tetragonal CaLaRu$_{2}$Sn$_{2}$ in #99, +3% biaxial strain parallel to (001) | MACE-MPA-0 (machine-learned potential) (remark: without LO-TO splitting) | ω$_{max}$(Γ): 170 cm-1
hexagonal Ti$_{3}$InN$_{2}$ in #194 | AM05 (remark: doubtful: it includes the strain energy of another functional's geometry) | E$_{f}$: -1.39 eV/atom